DFT results

[r²SCAN] ZrTa4Nb3N8 (P3m1), C substituting for N (site 7 of 8), 12.5% C: lattice constant a = 2.995 Å, lattice constant c = 22.30 Å, mean distance from the doped site to its 6 nearest neighbours = 2.189 Å, change in volume per atom = 0.564 %
[HSE06] RhAl5 (I4/mcm, no. 140), Cd incorporated on the Al sublattice (Cd_Al) (2-fold site), site fraction 1/20: density of states within about 0.4 eV of the Fermi level = 0.292 states/eV per atom
[BEEF-vdW] Ca5Ag4Zn (P4/mmm, no. 123), (101) surface, slab thickness = 10.7 Å: work function = 3.39 eV
[PET-OMAD-S (machine-learned potential)] Li4Mg4Bi3As (P-43m, no. 215): shear modulus (Hill average) = 24.02 GPa, Young's modulus (Hill average) = 58.66 GPa, highest zone-centre vibration of the computed cell = 340.3 cm⁻¹, energy of mixing from LiMgAs and LiMgBi in the F-43m structure = 16.78 meV/atom, Poisson's ratio (Hill average) = 0.221, longitudinal speed of sound in a polycrystal = 3.749 km/s